Simulation summary

Al5 S8 Zn1 (F-43m, cubic) | r2SCAN meta-GGA | lattice constant a: 10.02 Å
Ba1 La1 N1 O1 (Pca2₁, orthorhombic) | HSE06 hybrid DFT | lattice constant a: 7.345 Å | lattice constant b: 8.533 Å | lattice constant c: 6.016 Å | density: 5.394 g/cm³ | mean distance to the nearest neighbour: 2.445 Å | shortest distance between two atoms: 2.388 Å
rock-salt PbTe (Fm-3m, cubic), zinc on the lead site (Zn(Pb)), 1-in-16 replacement | r2SCAN meta-GGA | lattice constant a: 6.548 Å | change in volume per atom: 0.554 %
Ge2 N1 O15 Si2 U4 (P1, triclinic) | DFT (PBEsol) | lattice constant a: 6.509 Å | lattice constant b: 6.534 Å | lattice constant c: 7.087 Å